Computed values

* a-InGaZnO4 (low density, 5.24 g/cc), O atom (bonded to 2 In and 2 Zn; 3.38 Å from the defect) at an O vacancy (charge 0; the missing O was bonded to 2 In and 1 Zn; nearest metals In at 1.8 Å, Zn at 2.1 Å, In at 2.5 Å, Ga at 3.1 Å and Ga at 3.6 Å): DFT (r2SCAN) (remark: such values missed their lab check; a learned potential made the glass; the sign means little, as η is near 1) C_Q(¹⁷O) 2.09 MHz, quadrupolar asymmetry parameter η_Q 0.99